Computed values

## 2×2 Ga adatom structure of clean GaN(0001), reaction AsH3(g) → AsH2* + H* (dissociative adsorption; AsH2 goes to the Ga rest atom and H to the Ga adatom) at an adatom and the nearest rest atom (bare Ga and bare Ga), A = 1.05 nm² per surface cell
r²SCAN+rVV10 results
net Bader charge of the reacting As atom at the saddle point: 0.34 e
net Bader charge of the reacting H atom at the saddle point: -0.11 e

## adsorbate-free GaAs(111)A in its (2×2) phase, reaction Ga(C2H5)3(g) → Ga(C2H5)2* + C2H5* (dissociative adsorption; Ga(C2H5)2 goes to the As atom and C2H5 to the Ga atom) at two bonded surface atoms (bare Ga and bare As), A = 1.66 nm² per surface cell
r²SCAN+rVV10 results
net Bader charge of the reacting As atom at the saddle point: -0.67 e
net Bader charge of the reacting C atom at the saddle point: -0.42 e